Simulation summary

* O_As near the Al$_2$O$_3$/As-terminated In$_{0.5}$Ga$_{0.5}$As(001) interface, d = 4.4 Å from interface 1 on the In$_{0.5}$Ga$_{0.5}$As side, upper In$_{0.5}$Ga$_{0.5}$As (001) face with As termination contacting Al$_2$O$_3$, 2×Ga + 2×In coordination: HISS (remark: one site in one model; includes a wider rearrangement of the stack; the same calculation in HSE06 missed its lab check) Fermi level position above the In$_{0.5}$Ga$_{0.5}$As VBM where the stable charge state changes between +1 and -1 0.60 eV